Computed values

We ran DFT (PBEsol) on BaKP (F$\bar{4}$3m) (+2.4% (110) biaxial strain, out-of-plane dimension fixed) and found that its effective mass of electrons is 0.25 m₀.
We ran PET-MAD-S 1.6 (machine-learned potential) on CuPo$_2$Rb$_2$ (Ibam) (remark: without LO-TO splitting) and found that its ω$_{max}$(Γ) is 156 cm^-1.
When HfO$_6$TaV$_2$ (R3) (at p = 20 GPa) is calculated with v2-sregTM, the net spin moment is 0.1 μB/atom.
We ran DFT (PBEsol) on LiYbCu2P2 (P-3m1) and found that its shear modulus (VRH average) is 59.98 GPa, its Hill Young's modulus E$_H$ is 149.4 GPa, its single-crystal elastic constant C11 is 223.6 GPa, its single-crystal elastic constant C12 is 63.60 GPa, its single-crystal elastic constant C13 is 44.43 GPa and its single-crystal elastic constant C33 is 149.4 GPa.
We ran DFT (PBEsol) on CdGeInSe$_4$Tl (I222) (remark: doubtful: the gap is so narrow that the bands may be crossed or inverted) and found that its theoretical direct band gap is 0.039 eV.
When S$_6$Sn$_2$Ti (P$\bar{3}$1m) is calculated with rev-vdW-DF2, the single-crystal elastic constant C44 is 10.08 GPa and the polycrystalline Poisson's ratio ν (Hill average) is 0.261.
We ran DFT (PBEsol) on Co5Mn2 (C2/m) (on the lattice of Co5Pd2) and found that its ⟨d$_{NN}$⟩ is 2.502 Å and its mean distance between the manganese site and the 12 closest atoms is 2.564 Å.
We ran DFT (r2SCAN) on Ca2TiO3F2 (P4/nmm) (on the lattice of Sr2TiO3F2) and found that its theoretical energy gap is 2.6 eV.
When PSb$_2$Sr$_3$ (P$\bar{6}$2m) is calculated with hybrid DFT (HSE06), the enthalpy of formation is -1.1 eV atom⁻¹.
We ran DFT (PBEsol) on AlOZr$_2$ (P6$_3$/mmc) (same cell size and shape as Ti$_2$AlO) and found that its DOS within ~0.2 eV of E$_F$ is 0.545 states/eV per atom, its shear modulus (VRH average) is 119.9 GPa, its Hill Young's modulus E$_H$ is 321.2 GPa, its single-crystal elastic constant C11 is 421.1 GPa, its single-crystal elastic constant C12 is 241.5 GPa and its single-crystal elastic constant C13 is 304.6 GPa.
When Sc4InY2Sb7 (R-3m) (at 4.5 GPa) is calculated with PET-OMAD-S (machine-learned potential), the volume per atom is 25 A^3/atom.
We ran SevenNet-l3i5 (machine-learned potential) on CdCu$_2$Pt$_4$Sc$_8$Zn (P2/m) (-0.8% (001) biaxial strain) and found that its E(ε) − E(0) is 1.178 meV per atom and its average in-plane stress (tensile positive) is -1.299 GPa.
When Ta3ZrW2C3 (P3m1) is calculated with hybrid DFT (HSE06), the DOS within ~0.2 eV of E$_F$ is 0.386 states/eV per atom.
We ran DFT (r2SCAN) on Co$_2$NiW (P4/mmm) (-1.2% [001] uniaxial strain) and found that its volume per atom is 11 A^3/atom.
When La2InGa (P4/mmm) is calculated with DFT (PBEsol), the DOS within ~0.2 eV of E$_F$ is 0.612 states/eV per atom and the average Fermi velocity is 3.262 10⁵ m/s.
When AlAsInP (Pmm2) (+3% [001] uniaxial strain) is calculated with r2SCAN+D3(BJ), the theoretical direct band gap is 1.464 eV.
When Ir$_7$W (Fm$\bar{3}$m) is calculated with PET-OMat-S (machine-learned potential), the enthalpy of formation is -0.1 eV atom⁻¹.
When AgCrNb2 (P4/mmm) is calculated with WC, the DOS within ~0.2 eV of E$_F$ is 1.073 states/eV per atom and the average Fermi velocity is 2.515 10⁵ m/s.
We ran SCAN on Ga2Al2PAs3 (P3m1) (+2% uniaxial strain along [0001], other dimensions held) and found that its hole effective mass (harmonic mean over directions) is 0.202 m₀, its E(ε) − E(0) is 4.588 meV per atom and its uniaxial normal stress (compression negative) is 3.256 GPa.
We ran hybrid DFT (HSE06) on Mg2CdHg2Te5 (C222) and found that its length of lattice vector a is 6.541 Å, its unit cell dimension b is 32.45 Å, its cell parameter along the c axis is 6.538 Å, its crystal density is 5.745 g/cm^3 and its ⟨d$_{NN}$⟩ is 2.815 Å.
We ran HSE06+D3 on C$_3$H$_{12}$AlN (R3m) (at p = 3 GPa) and found that its effective mass of electrons is 1.67 m₀.
When MgS$_5$Sr$_4$ (I4/mmm) is calculated with OFR2 (remark: doubtful: it includes the strain energy of another functional's geometry), the enthalpy of formation is -2.1 eV atom⁻¹.
When Bi$_2$Ga$_7$P$_2$Sb$_3$ (R3m) (at p = 2 GPa) is calculated with optPBE-vdW, the volume per atom is 27 A^3/atom.
We ran PET-MAD-S 1.6+D3(BJ) (machine-learned potential) on C$_2$H$_5$F$_6$N$_2$Bi (P2$_1$/c) and found that its enthalpy of formation is -1.1 eV atom⁻¹.
We ran vdW-DF2 on CuO$_6$Pb$_2$Re (Fm$\bar{3}$m) (remark: doubtful: the run may have ended in a false, metastable or unconverged electronic or spin state) and found that its net spin moment is 0.0 μB/atom.
When AuCo$_4$Cu$_5$Hf$_6$ (Amm2) (at p = 12 GPa) is calculated with r2SCAN+SOC, the DOS within ~0.4 eV of E$_F$ is 0.656 states/eV per atom.
We ran DFT (PBEsol) on Ca$_4$Pb$_2$Zn (R$\bar{3}$m) and found that its crystal density is 4.990 g/cm^3, its ⟨d$_{NN}$⟩ is 3.229 Å, its length of lattice vector a is 5.325 Å, its cell parameter along the c axis is 26.02 Å and its mean distance between the zinc site and the 8 closest atoms is 3.240 Å.
When Ti2W10Al3Cu (Fmm2) (+1.5% biaxial strain in the (001) plane) is calculated with DFT (r2SCAN), the volume per atom is 16 A^3/atom.
We ran DFT (PBEsol) on Ir$_2$Pb (Pnma) and found that its θ$_D$ from the mean sound velocity is 214.7 K.
When Ca$_2$SSb$_2$Sr$_2$ (I4/mmm) is calculated with BEEF-vdW, the enthalpy of formation is -1.4 eV atom⁻¹.
We ran PBEsol+DMFT on TaCo (Pm-3m) (-2% biaxial strain in the (001) plane) (remark: not the ground state) and found that its largest lasting magnetic moment of any d shell in the paramagnetic regime is 0.648 Bohr magnetons, its max. d-shell μ$_{inst}$ is 1.538 Bohr magnetons and its mass enhancement factor is 1.813.
When FePd7 (I4/mmm) is calculated with DFT (r2SCAN), the DOS within ~0.2 eV of E$_F$ is 0.716 states/eV per atom, the spin polarization near the Fermi level is -49.45 % and the largest on-site spin moment is 3.666 Bohr magnetons.